According to r2SCAN+rVV10, Sc$_{5}$HfSb$_{6}$ (No. 12) has a formation energy from the elements of -1.04 eV per atom.

At the r2SCAN+rVV10 shifted to the HSE06 gap level, NbIrS$_{4}$ (No. 31) shows a n$_{a}$(589 nm) of 3.26, a refractive index at 589 nm for light polarized along b of 3.80 and a c-axis refractive index at 589 nm of 3.09.

At the r²SCAN level, EuDyAgS3 (C2/m) shows a closest Ag–S contact distance of 2.50 Å, a closest Dy–S contact distance of 2.74 Å and a closest Eu–S contact distance of 2.97 Å.

At the r²SCAN level, V$_{2}$Fe$_{3}$ (No. 139) (remark: metallic, and in good metals electrons carry most of the heat) shows a Pugh's ratio B/G of 1.52, a P-wave velocity V$_{P}$ of 6.20 km s⁻¹, a transverse sound velocity of 3.67 km s⁻¹, an average sound velocity of 4.06 km s⁻¹, a Debye temperature θ$_{D}$ of 522 K and a minimum lattice contribution to the thermal conductivity of 1.4 W/(m K).

At the r²SCAN level, TaRuPt$_{2}$ (No. 139) shows an electric field gradient V$_{zz}$ at Ta of -4.37 ×10²¹ V/m², a η of the EFG at Ta of 0.00, an abs(C$_{Q}$) for Ta of 335 MHz, a frequency of the uppermost Ta NQR line of 71.8 MHz, an electric field gradient V$_{zz}$ at Ru of -9.16 ×10²¹ V/m² and a η of the EFG at Ru of 0.00.

According to r2SCAN+rVV10 shifted to the HSE06 gap, C12H16N6O20Zn (P-1) has a photon energy at which the direct absorption coefficient reaches 1 μm⁻¹ of 2.76 eV, a theoretical offset of the absorption onset above the band gap of 0.03 eV, a photon energy at which the direct absorption coefficient reaches 10 μm⁻¹ of 2.79 eV, a direct absorption coefficient at 589 nm of 0.00 per μm and a theoretical maximum power conversion efficiency of a 0.5 μm thick solar cell from direct absorption of 7.7 %.

At the HSE06 level, Ag$_{2}$(NO$_{3}$)Br (No. 62) shows a theoretical E$_{gap}$ of 3.12 eV.

According to HSE06, Cu$_{3}$GaTe$_{4}$ (No. 31) has a theoretical E$_{gap}$ of 0.00 eV.